Simulation summary

bare α-Al2O3(0001), surface Al atom (bonded to 3 O, and to F of the adsorbate; 0.3 Å above the adsorbate-free surface's top heavy atom; one of 2 alike) beside the adsorbed product of the step MoF6 → MoF5* + F*, coverage 0.73 per nm²
functional: r2SCAN+rVV10
remark: the product may have lower forms
shortest bond length Al-O: 1.71 Å
longest bond length Al-O: 1.81 Å
bond length Al-F (to the adsorbate): 1.76 Å